Task: estimate the r2SCAN+rVV10 result for BiLaTe in P4/nmm.
Answer: formation energy -1.43 eV/atom

Q: What does r2SCAN give for Au6Ba2BiGa in C2/m?
A: The formation energy is -0.51 eV/atom.

Task: estimate the r2SCAN result for CsMgH3 in Pmmn.
Answer: formation energy -0.34 eV/atom

Q: What does r2SCAN give for V3Co2Rh3 in Pmmm?
A: The formation energy is -0.23 eV/atom.

Q: What does r2SCAN give for Nb6FeNi in I4/mmm?
A: The formation energy is 0.03 eV/atom.

Task: estimate the r2SCAN+rVV10 result for Pb2CdUS6 in R3.
Answer: formation energy -0.90 eV/atom

Q: What does r2SCAN give for ZrMn2CP in Cmcm?
A: The formation energy is -0.67 eV/atom.

Task: estimate the r2SCAN result for As4AuLa2Pd3 in P-4m2.
Answer: formation energy -0.93 eV/atom

Q: What does r2SCAN give for HfIr4La2Si3 in P-4m2?
A: The formation energy is -1.08 eV/atom.

Q: What does r2SCAN give for CePa3O8 in R-3m?
A: The formation energy is -3.90 eV/atom.

Q: What does r2SCAN give for RuSc4Zn in P4/mmm?
A: The formation energy is -0.36 eV/atom.

Task: estimate the r2SCAN result for AgPd4Sn in C2/m.
Answer: formation energy -0.31 eV/atom

Q: What does r2SCAN+rVV10 give for C12H22Er2O23 in P1?
A: The formation energy is -1.20 eV/atom.

Task: estimate the r2SCAN result for AlAu8In2 in Immm.
Answer: formation energy -0.18 eV/atom

Task: estimate the r2SCAN result for EuO6Ra2Sb in Fm-3m.
Answer: formation energy -2.68 eV/atom

Q: What does r2SCAN+rVV10 give for C8H10CdCl2N4 in Pc?
A: The formation energy is -0.21 eV/atom.

Task: estimate the r2SCAN result for Fe2GaMn in Immm.
Answer: formation energy -0.06 eV/atom

Task: estimate the r2SCAN result for Ba3O9Os2Sr in P-3m1.
Answer: formation energy -2.34 eV/atom

Q: What does r2SCAN+rVV10 give for Cl2PTh2 in P-3m1?
A: The formation energy is -2.03 eV/atom.

Task: estimate the r2SCAN result for Na4O3Zn in Cc.
Answer: formation energy -1.46 eV/atom

Q: What does r2SCAN+rVV10 give for C26H18F8N4O8 in P-1?
A: The formation energy is -0.54 eV/atom.

Task: estimate the r2SCAN result for Cu2NiSbS4 in I-42m.
Answer: formation energy -0.29 eV/atom

Task: estimate the r2SCAN result for O6Rb7Rh in Ibam.
Answer: formation energy -1.16 eV/atom

Q: What does r2SCAN give for CaLaLiS3 in Pnma?
A: The formation energy is -2.20 eV/atom.